{"formula": "Al3CoCu2", "sg": "P3m1", "case": "(11-20) face, 8.2 Å thin film", "xc": "HSE06", "work function [eV]": 4.1}
{"formula": "CsS2Tb", "sg": "R-3m", "xc": "r²SCAN", "largest spin moment on one atom [μB]": 5.809}
{"formula": "AlAs6Ga2In3", "sg": "Pm", "xc": "HSE06+SOC", "calculated widest gap near the Fermi level [eV]": 0.617, "calculated gap between filled and empty levels [eV]": 0.617}
{"formula": "AsGa6N5", "sg": "Cm", "case": "neutral Ga vacancy (site 5 of 6), 24-site supercell, all Δμ = 0 relative to the elemental phases", "xc": "PBEsol", "remark": "doubtful: a label or description may not fit the structure that was computed", "formation energy [eV]": 2.3}
{"formula": "Cl6SnSrTl2", "sg": "R3", "xc": "HSE06", "calculated widest gap near the Fermi level [eV]": 4.321, "calculated gap between filled and empty levels [eV]": 4.321}
{"formula": "OSiZr3", "sg": "Cmcm", "case": "Pb-on-Zr substitution (site 2 of 2), Pb doping level: 5.56%", "xc": "TM", "density of states within about 0.4 eV of the Fermi level [states/eV per atom]": 0.473}
{"formula": "SnY2Zn", "sg": "P21/m", "case": "(001) face, 7.9 Å thin film", "xc": "r²SCAN", "mean distance to the nearest neighbour [Å]": 2.863, "distance between the film's outermost nuclei [Å]": 6.103, "shortest distance between two atoms [Å]": 2.745}
{"formula": "Co2GeNi2Si3", "sg": "Fmm2", "case": "(110) face, 4.4 Å thin film", "xc": "r²SCAN", "remark": "doubtful", "spin polarisation near the Fermi level [%]": -34.50}